DFT results

Crystal  Symmetry  Functional  Result  measured
NaAgF₄  C2/m, monoclinic  r2SCAN  density 3.94 g/cm3; signed distance to the hull of all other phases (positive above) 26 meV per atom; cohesive energy 3.11 eV atom⁻¹  NaAgF4 (KBrF4 type, I4/mcm): density 4.23 g/cm³ (powder, X-ray density)
Rb₂In₄O₇  P3̄1m, trigonal  r2SCAN  density 6.05 g/cm3; signed distance to the hull of all other phases (positive above) 13 meV per atom; cohesive energy 4.14 eV atom⁻¹  density 6.13 g/cm³ (calculated from X-ray cell)
Tl₃GaF₆  R3̄, rhombohedral  r²SCAN+rVV10  density 7.64 g/cm3; cohesive energy 3.92 eV atom⁻¹  -
BaAuTeF  P2₁/m, monoclinic  r²SCAN+rVV10  density 8.31 g/cm3; cohesive energy 4.46 eV atom⁻¹  -